Calculated properties

According to LAK on r2SCAN geometries, an In atom (neighbours O at 2.09, 2.12, 2.13 and 2.24 Å; H at 2.12 Å; nearest metal Ga at 3.27 Å; 2.12 Å from the defect) at an O vacancy holding one H (charge 0; as H on metal; the missing O was bonded to 3 In and 1 Zn; nearest metals Zn at 1.8 Å, In at 1.9 Å, In at 2.3 Å, In at 2.3 Å and Ga at 3.5 Å) in amorphous form of InGaZnO4 (remark: a learned potential made the glass; it may ionize in a larger cell; this form is never the stable one in HSE06) has a net s spin on the atom (in its PAW sphere) of 0.011 electrons, a net p spin on the atom (in its PAW sphere) of 0.015 electrons and a net d spin on the atom (in its PAW sphere) of 0.004 electrons.

At the HSE06 on r2SCAN geometries level, an O atom (neighbours Ga at 1.90 Å (which has 4 O), Ga at 1.91 Å (3 O), In at 2.08 Å (4 O); 2.65 Å from the defect) at an O vacancy holding one H (charge 0; as H on metal; the missing O was bonded to 3 Ga; nearest metals Ga at 1.8 Å, Ga at 2.1 Å, Ga at 2.3 Å, Zn at 2.8 Å and Ga at 3.1 Å) in In-Ga-Zn oxide (amorphous, 1:4:1 metal atomic ratio) (remark: a learned potential made the glass; this form is never the stable one in HSE06) shows a net s spin on the atom (in its PAW sphere) of 0.007 electrons and a net p spin on the atom (in its PAW sphere) of 0.039 electrons.

According to r²SCAN, an O atom (neighbours Ga at 1.84 Å (which has 4 O), In at 2.10 Å (5 O), In at 2.12 Å (6 O); 3.93 Å from the defect) at an O vacancy holding one H (charge 0; as H on metal; the missing O was bonded to 1 In and 2 Ga; nearest metals Ga at 1.7 Å, Ga at 1.9 Å, Ga at 3.0 Å, Ga at 3.2 Å and In at 3.3 Å) in amorphous In-Ga oxide (In:Ga = 1:2) (remark: a learned potential made the glass; it may ionize in a larger cell; this form is never the stable one in HSE06) has a net s spin on the atom (in its PAW sphere) of 0.006 electrons and a net p spin on the atom (in its PAW sphere) of 0.039 electrons.